Computed values

When C_N (site 5 of 6) in trigonal ordered In0.5Al0.5N [P3m1] (doped with 16.7% carbon) is calculated with PBEsol, the calculated occupied-unoccupied gap is 0.000 eV.